crystal, symmetry, case, functional, remark, result
gas-phase ion-pair formation e⁻ + NiCp(OH) → Ni(OH)⁺ + Cp⁻ + e⁻, -, -, r2SCAN-D4//ωB97X-D3(BJ), not checked against measurements, thermochemical threshold at 0 K 10.29 eV
amorphous In-Ga-Zn oxide (In:Ga:Zn = 4:2:3), -, "O atom (bonded to 1 Ga and 3 Zn; 3.93 Å from the defect) at an O vacancy holding two H (charge +2; as one H on metal and a hydroxyl; the missing O was bonded to 2 In and 2 Ga; nearest metals Ga at 1.8 Å, Ga at 2.2 Å, In at 2.4 Å, In at 2.5 Å and Zn at 3.5 Å)", LAK on r2SCAN geometries, such values missed their lab check; a learned potential made the glass, C_Q(¹⁷O) 4.16 MHz
CoSi, P213, Ag substituting for Si, r2SCAN, it's magnetic in only some functionals, relaxation volume in a 216-site supercell 9.1 Å³; nearest defect atom–Co distance 2.48 angstrom; Bader charge of the Ag defect atom -0.22 e
Gd-doped polar orthorhombic ZrO2 (Pca2₁) with Gd on 6.25% of cation sites and charge-compensating vacancies on 1.56% of O sites, -, "epitaxially strained to the (001) plane of the polar phase at +2% biaxial strain, in its own lowest-energy orientation, single Zr30Gd2O63 SQS", LDA, not checked against measurements, short lattice constant of the pseudocubic cell 4.975 angstrom; b_pc (a_pc ≤ b_pc ≤ c_pc) 5.143 angstrom; length of the longest pseudocubic cell edge 5.320 angstrom
a free-standing (110) film of 6 cation layers cut from tetragonal (P42/nmc) Hf0.5Zr0.5O2, -, "indexed on a 3.6 × 3.6 × 5.2 Å cell, Hf and Zr in alternate planes, with 2 HCl taken up on each face per 26 Å² cell", r2SCAN+rVV10, not checked against measurements; it may have no barrier to the lower form; sensitive to the arrangement of H; only metastable, "vacuum-level difference ΔE_vac between the two sides (absolute value) 0.01 eV; change in ionization potential relative to the bare film (from the bulk VBM, averaged over both surfaces) 0.71 eV"
InAl7N8, Cm, "Ta on Al's site, an ordered alloy, on the 4b site with 4 N neighbours at a mean 1.90 Å", HSE06, -, photoluminescence linewidth at 300 K for recombination of a valence-band hole with the defect in charge state +1 0.64 eV
reaction [Si(OH)4] + HF ⇌ [SiF(OH)3] + H2O in aqueous solution, -, -, PBE0-D3(BJ)/SMD//B3LYP-D4 with 12 explicit outer waters, "not checked against measurements, and ωB97M-V/SMD's mean absolute error on binding constants is 1.8 log units", base-10 logarithm of the equilibrium constant at 25 °C 1.9
Hf0.5Zr0.5O2 (Pca2₁), -, "(001) layer biaxially strained by -1%, one Hf16Zr16O64 quasirandom cell, no configurational averaging", LDA, not checked against measurements, unit-cell dimension a 5.146 angstrom; unit-cell edge b 4.947 angstrom; cell parameter c 5.049 angstrom
methyl-terminated OSG (SiCOH) with Me/Si = 1.0 (Si22C22O33H66 cell), -, "one CO2 molecule, at rest in the lowest-energy site of one cell, centered 2.37 Å from the nearest atom of the pristine glass, shortest contact O–H 2.54 Å", r2SCAN+rVV10, the glass is a bond-switching model, atoms-in-molecules (AIM) net molecular charge -0.04 e; internuclear distance of the longest bond in the molecule 1.169 angstrom; max. atomic displ. (host atoms) 0.80 angstrom; glass strain energy 0.08 eV
amorphous Si3N4 with surface densities of 4.3 NH2 and 4.3 NH per nm², -, "reaction C3H8Cl2NSi* + H* → C3H9Cl2NSi at a full inhibitor layer of trichloro(propyl)silane (bound by Si(nPr)Cl3 + H* → SiC3H7Cl2* + HCl; 2.6 per nm²), surface cell area 1.16 nm²", rev-vdW-DF2//r2SCAN+rVV10, r2SCAN+rVV10 missed its lab check on layers' densities and losses; its edge-sharing tetrahedra may be unusually reactive; one patch of a glass that a learned potential made; the slab has a lower form, activation energy (E_act) 2.57 eV
insertion channel of the gas-phase SiF2 + AlCl3 reaction leading to Al(SiClF2)Cl2, -, -, ωB97X-D3(BJ), -, Hirshfeld atomic charge q(Al) in the product 0.47 e; Hirshfeld atomic charge q(Si) in the product 0.36 e
Ga2O3, C2/m, "β-gallia-type structure, axes b < c < a, β = 104°, in biaxial tension in (100), equal strains in the plane, free along its normal", r2SCAN, -, minimum acoustic tensor eigenvalue ρv² under 4% biaxial strain 42.3 GPa; minimum acoustic tensor eigenvalue ρv² under 6% biaxial strain 27.6 GPa
reaction H2* → 2 H* on Al-terminated θ-CuAl2(001) precovered with 15.7 Al per nm², -, supercell area of 1.46 nm², RPBE//rev-vdW-DF2, the surface itself rearranges, "reverse activation energy relative to the separately adsorbed products 0.95 eV; transition-state energy relative to the gas-phase reactant 0.83 eV; ΔΔE_TS (covered − clean, each vs. gas phase) 0.09 eV"
amorphous Al2O3 with 7.2×10¹⁴ OH/cm², -, "reaction Mo(CO)6 → Mo(CO)5* + CO at a full inhibitor layer of butylamine (bound by BuNH2 + OH* → C4H10N* + H2O; 3.6 per nm²), 1.11 nm² supercell, gas pressure 10 Pa", transition-state theory on HSE06-D3(BJ)//r2SCAN+rVV10, not checked against measurements; an unconfirmed saddle; one patch of a glass that a learned potential made; the separated products may be too high; the slab has a lower form; with estimated vibrations, "base-10 logarithm of the per-site net rate in s⁻¹ at 150 °C, assuming no competing reactions -12.0; base-10 logarithm of the per-site net rate in s⁻¹ at 250 °C, assuming no competing reactions -10.0; base-10 logarithm of the per-site net rate in s⁻¹ at 350 °C, assuming no competing reactions -8.5"
gas-phase dissociative electron attachment e⁻ + TiF(NMe2) → Ti(NMe2)⁻ + F, -, -, r2SCAN-D4//ωB97X-D3(BJ), not checked against measurements, thermochemical threshold at 0 K 6.10 eV
"gallium and niobium co-doped ZrO2, antipolar orthorhombic phase (Pbca), at 12.5% and 12.5% of cation sites, respectively", -, "zero pressure, one Zr24Ga4Nb4O64 SQS", r2SCAN+rVV10, -, Bader charge of Ga (average) 2.02 e; Bader charge of Zr (average) 2.69 e; Bader charge of Nb (average) 2.87 e; Bader charge of O (average) -1.31 e
the reaction CH3N(CH)CH* → CH3NCH* + CH* on Mo(110), -, -, RPBE//rev-vdW-DF2, -, "E_TS − E_IS, with the adsorbed reactant as initial state 0.74 eV"
ferroelectric orthorhombic ZrO2, -, Co at an interstitial site, DD-RSH-CAM, a lower state may be missing; a charge may not be stable; a further charge may be stable; the carriers may be the host's own; this method missed its lab check, upper limit of the stable charge-state range 4 e
ZrN, Fm-3m, Si substituting for Zr, r2SCAN, -, q_Bader(Si) 2.73 e; magnetic moment on the Si atom 0.0 μ_B; V_rel -6.3 Å³; d_min(Si-N) 2.02 angstrom
gas-phase reaction P(OMe)3 + NH3 → P(NH2)(OMe)2 + MeOH, -, -, r2SCAN-D4//PBE0-D3(BJ), not checked against measurements, ΔH(298 K) of reaction 38.2 kJ/mol
cubic Y2O3, Ia-3, interstitial Cu, r2SCAN with HSE06 band edges, a lower state may be missing; less sure for a partly filled d or f shell; the carriers may be the host's own; a charge may not be stable; the host's gap may be too narrow, E(3+/2+) - E_VBM 0.65 eV; E_CBM - E(3+/2+) 5.00 eV
Al3Nb, I4/mmm, "random distribution of Nb on the Al sublattice, 12.0 point defects per 100 sites of the D0₂₂ lattice, corresponding to 16% of the aluminum sites", r2SCAN on PBEsol geometries, -, approximate relative contribution of aluminum to the PDOS at E_F 9 %; approximate relative contribution of niobium to the PDOS at E_F 91 %
"methylated a-SiO2 slab modeling SiOCH, bearing 2.8 Si-CH3 groups and 1.4 OH groups per nm²", -, "reaction [C2H3O2]* + Hf(NMe2)4 → NMe2* + [C2H3O2]Hf(NMe2)3 (Hf(NMe2)4 = tetrakis(dimethylamido)hafnium) at a full inhibitor layer of acetic acid (bound by AcOH + OH* → C2H3O2* + H2O; 0.7 per nm²), 1.45 nm² supercell, gas pressure 10 Pa", transition-state theory on ωB97M-V//r2SCAN+rVV10, not checked against measurements; a higher saddle may lie on the way; an unconfirmed saddle; one patch of a glass that a learned potential made; the by-product is still bonded; the slab may have a lower form; with estimated vibrations, "base-10 logarithm of the per-site net rate in s⁻¹ at 150 °C, assuming no competing reactions -7.6; base-10 logarithm of the per-site net rate in s⁻¹ at 250 °C, assuming no competing reactions -7.2; base-10 logarithm of the per-site net rate in s⁻¹ at 350 °C, assuming no competing reactions -6.9"
reaction Al(Me-amd)(CH3)2* → Al(CH3)2* + Me-amd* on Ru(10-11), -, "Me-amd: N,N'-dimethylacetamidinate", rev-vdW-DF2, this method puts whole depositions too far uphill, ΔE_rxn (species adsorbed separately) -0.25 eV
Si, -, "Ca at an interstitial site, charge +1, spin 1/2, about C3v symmetry, nucleus: Si with 4 Si at 2.36 Å, 7.07 Å from the atom with the most spin, mean of 3 alike", PBEsol on HSE06 geometries, probably depends on the cell's size; the isotropic part lacks core polarization, isotropic ²⁹Si hyperfine parameter A_iso -17.6 MHz; ²⁹Si dipolar hyperfine coupling T (A∥ = a_iso + 2T) -0.09 MHz
gas-phase dissociative ionization e⁻ + GeMe2(OMe)2 → GeMe(OMe)2⁺ + CH3 + 2 e⁻, -, -, r2SCAN-D4//ωB97X-D3(BJ), not checked against measurements, thermochemical threshold at 0 K 9.81 eV
gas-phase reaction AlMe2(NHtBu) → AlMe2 + NHtBu, -, -, CCSD(T)//PBE0-D3(BJ), not checked against measurements, BDE at 298 K 430.2 kJ/mol
ZnO (P63mc) at a doping level of 2.6×10²¹ cm⁻³ (6.25% substitution of Zn by Ga), -, "periodically doped with neutral impurities, r2SCAN cell parameters from before doping, excluding SOC", LAK on r2SCAN geometries, the same calculation in HSE06 missed its lab check, computed change in the gap between the host-like VBM and CBM on doping -0.172 eV
"Ag–Pt pair (neutral atoms, isolated)", -, "unrestricted formalism, lowest electronic state obtained", scalar-relativistic r2SCAN, -, spin-squared expectation value ⟨S²⟩ at 0.4 Å 3.76; spin-squared expectation value ⟨S²⟩ at 0.45 Å 1.76; spin-squared expectation value ⟨S²⟩ at 0.5 Å 1.52; spin-squared expectation value ⟨S²⟩ at 0.6 Å 0.76; spin-squared expectation value ⟨S²⟩ at 0.7 Å 0.76; spin-squared expectation value ⟨S²⟩ at 0.8 Å 0.76
InP, -, "Er substituting for In, 1 × 10²⁰ neutral defects per cubic centimeter", r2SCAN + T-matrix and Boltzmann transport, this method missed its lab check, phonon thermal conductivity at 300 K with the defect's mass mismatch but unchanged force constants 38.9 W m⁻¹ K⁻¹; phonon thermal conductivity at 300 K with defect-induced force-constant changes but no mass difference 29.5 W m⁻¹ K⁻¹
the aqueous oxidation of the Ge-H bond of GeH(GeH3)2-H (a cluster model of germanium) by H2O2, -, "4 further explicit waters, etchant at 1 mol/L, one-step oxidation", LC-ωPBE-D3(BJ)/SMD//B3LYP-D4, this method missed its lab check, "G(reactant complex) − G(separated reactants) at 25 °C 25.8 kJ/mol; Gibbs free energy of activation relative to the separated reactants at 25 °C (Ge–O and H–O forming, Ge–H and O–O breaking, 3 H transferred) 179.3 kJ/mol; relative Gibbs energy of the post-reaction complex (25 °C, separated reactants as zero) -338.4 kJ/mol"
elementary step RhCl(PF3)* + * → RhCl* + PF3* on Rh(111), -, -, harmonic transition-state theory on optB88-vdW//rev-vdW-DF2, the same calculation in rev-vdW-DF2 missed its lab check on barriers, "log10(k_f/s⁻¹) at 200 °C 8.0; log10(k_f/s⁻¹) at 300 °C 8.8; log10(k_f/s⁻¹) at 400 °C 9.4; lg(k_rev/s⁻¹) at 300 °C, site-normalised, unit coverages 10.2"